- shorted thin-film capacitor of wurtzite-structured ZnO(0001) with Si-terminated CoSi2(111) as top and bottom electrodes, 8 cation planes thick, fluorite-type CoSi2 strained to fit the film, abrupt single-domain model, at the interface that the polarization points away from: r²SCAN+rVV10 (remark: not checked against measurements; an electrode reconstructed) number of contacts from film O to electrode Si, normalized by interface area 8.3 per nm², shortest O(film)–Si(electrode) distance 1.77 Å, mean contact distance d(O_film–Si_electrode) 1.77 Å, number of contacts from film O to electrode Co, normalized by interface area 2.8 per nm², shortest O(film)–Co(electrode) distance 2.06 Å, mean contact distance d(O_film–Co_electrode) 2.06 Å
- a shorted capacitor of polar (Pca21) HfO2 (001) between Si-ended WSi2(001) electrodes, 8 cation planes thick, tetragonal WSi2 strained to fit the film, abrupt single-domain model, polarization counted from cubic fluorite, at the interface that the polarization points toward: r²SCAN+rVV10 (remark: not checked against measurements; the film reconstructed here) number of contacts from film O to electrode Si, normalized by interface area 3.8 per nm², shortest O(film)–Si(electrode) distance 1.71 Å, mean contact distance d(O_film–Si_electrode) 1.71 Å, number of contacts from film Hf to electrode Si, normalized by interface area 17.2 per nm², shortest Hf(film)–Si(electrode) distance 2.64 Å, mean contact distance d(Hf_film–Si_electrode) 2.94 Å
- short-circuited CoSi2(001)/Hf0.5Zr0.5O2(001)/CoSi2(001) capacitor with a ferroelectric Pca2_1 film and Si-terminated electrodes, 8 cation planes thick, ordered alloy, fluorite-type CoSi2 strained to fit the film, abrupt single-domain model, polarization counted from cubic fluorite, at the interface that the polarization points away from: r²SCAN+rVV10 (remark: not checked against measurements; the electrode is strained by up to 5.1%) number of contacts from film O to electrode Si, normalized by interface area 7.6 per nm², shortest O(film)–Si(electrode) distance 1.68 Å, mean contact distance d(O_film–Si_electrode) 1.68 Å, number of contacts from film Zr to electrode Si, normalized by interface area 7.6 per nm², shortest Zr(film)–Si(electrode) distance 3.15 Å, mean contact distance d(Zr_film–Si_electrode) 3.25 Å
- a shorted capacitor of polar (Pca21) HfO2 (001) between Si-ended NiSi2(001) electrodes, 8 cation planes thick, fluorite-type NiSi2 strained to fit the film, abrupt single-domain model, polarization counted from cubic fluorite, at the interface that the polarization points away from: r²SCAN+rVV10 (remark: not checked against measurements; the electrode is strained by up to 6.7%; an electrode reconstructed) number of contacts from film O to electrode Si, normalized by interface area 7.6 per nm², shortest O(film)–Si(electrode) distance 1.67 Å, mean contact distance d(O_film–Si_electrode) 1.67 Å, number of contacts from film Hf to electrode Si, normalized by interface area 15.3 per nm², shortest Hf(film)–Si(electrode) distance 2.98 Å, mean contact distance d(Hf_film–Si_electrode) 3.13 Å
- a shorted capacitor of polar (Pca21) ZrO2 (001) between WSi2(110) electrodes, 8 cation planes thick, tetragonal WSi2 strained to fit the film, abrupt single-domain model, polarization counted from cubic fluorite, at the interface that the polarization points toward: r²SCAN+rVV10 (remark: not checked against measurements; the electrode is strained by up to 7.2%; the film reconstructed here) number of contacts from film O to electrode Si, normalized by interface area 2.5 per nm², shortest O(film)–Si(electrode) distance 1.77 Å, mean contact distance d(O_film–Si_electrode) 1.78 Å, number of contacts from film O to electrode W, normalized by interface area 2.5 per nm², shortest O(film)–W(electrode) distance 2.30 Å, mean contact distance d(O_film–W_electrode) 2.31 Å
- a shorted capacitor of polar (Pca21) ZrO2 (111) between Si-ended NiSi2(111) electrodes, 6 cation planes thick, fluorite-type NiSi2 strained to fit the film, abrupt single-domain model, polarization counted from cubic fluorite, at the interface that the polarization points away from: r²SCAN+rVV10 (remark: not checked against measurements; the electrode is strained by up to 5.6%; the film reconstructed here) number of contacts from film O to electrode Si, normalized by interface area 6.6 per nm², shortest O(film)–Si(electrode) distance 1.69 Å, mean contact distance d(O_film–Si_electrode) 1.73 Å, number of contacts from film Zr to electrode Si, normalized by interface area 19.7 per nm², shortest Zr(film)–Si(electrode) distance 3.14 Å, mean contact distance d(Zr_film–Si_electrode) 3.29 Å
- a shorted capacitor of monoclinic (P21/c) ZrO2 (001) between Si-ended CoSi2(001) electrodes, 8 cation planes thick, clamped to the polar phase's lattice, twofold axis a along the polar phase's long axis, fluorite-type CoSi2 strained to fit the film, abrupt single-domain model, at the narrower of its two interfaces: r²SCAN+rVV10 (remark: not checked against measurements; the film reconstructed here) number of contacts from film O to electrode Si, normalized by interface area 7.5 per nm², shortest O(film)–Si(electrode) distance 1.70 Å, mean contact distance d(O_film–Si_electrode) 1.72 Å, number of contacts from film Zr to electrode Si, normalized by interface area 26.3 per nm², shortest Zr(film)–Si(electrode) distance 2.97 Å, mean contact distance d(Zr_film–Si_electrode) 3.15 Å